crystal	symmetry	case	method	result
Mn₄CoGe₃	P3̄1m	hydrogen in an interstitial position (Hᵢ)	DFT-r2SCAN	interstitial hydrogen binding energy -0.08 eV; volume occupied by a single inserted H atom 1.8 Å^3; net cell magnetic moment change ΔM for one added H atom -0.29 Bohr magnetons; loss of net moment upon insertion of a single hydrogen atom 0.29 Bohr magnetons
HfTaB4	P6/mmm	interstitial H	DFT-r2SCAN	interstitial hydrogen binding energy -2.20 eV; volume occupied by a single inserted H atom 2.7 Å^3; net cell magnetic moment change ΔM for one added H atom 0.00 Bohr magnetons